Simulation summary

Formula, System, Functional, Remark, Segregation energy from the same sort of site in bulk NiAl (negative if bound) (most stable site) [eV]
NiAl (CsCl structure) Σ3 (112)[1-10] STGB containing Ru substituted for Al, 1.24 solute atoms per nm², DFT (PBEsol), "not checked against measurements; a lower, rearranged form isn't counted", -0.49